Calculated properties

r2SCAN predicts that Cs₄CdZnSn₂ [C2/m, #12] has a density of 4.312 g/cm³, a mean distance to the nearest neighbour of 3.305 Å, a lattice constant a of 8.544 Å, a lattice constant b of 12.08 Å, a lattice constant c of 7.068 Å and a β of the conventional cell of 90.73 °.
HSE06 gives Al3W3Mo2 [Cmm2] a volume of 15 Å³/atom.
r2SCAN predicts that Ni2AgAl4 [I4mm] has a density of states within about 0.2 eV of the Fermi level of 0.209 states/eV per atom.
r²SCAN+rVV10 gives V2Mn4GeSi [P4/mmm] (P4/mmm order with 100% unlike pairs) (remark: doubtful) a density of states within about 0.4 eV of the Fermi level of 0.484 states/eV per atom, a spin polarisation near the Fermi level of -94.39 % and a largest spin moment on one atom of 0.926 μB.
HSE06 predicts that monoclinic aluminum niobate (+1.5% shear strain between [100] and [010]) has a mean distance to the nearest neighbour of 1.854 Å, a shortest distance from Nb to its first shell of neighbours of 1.780 Å and a longest distance from Nb to its first shell of neighbours of 2.305 Å.
r2SCAN predicts that Al₃Te₂Se₂ [C2/m, #12] (+1.5% biaxial strain in the (100) plane, other dimensions held) has a density of states within about 0.2 eV of the Fermi level of 0.222 states/eV per atom, an energy relative to the unstrained cell of 3.982 meV/atom and a mean in-plane stress, positive in tension of 1.713 GPa.
vdW-DF gives CuAgAl₂S₃Te [Cm, #8] (remark: doubtful) a hole mass (harmonic mean over directions) of 0.618 m_e.
PBEsol predicts that NpAsS [P4/nmm, #129] has a magnetic moment of 1.2 μB/atom.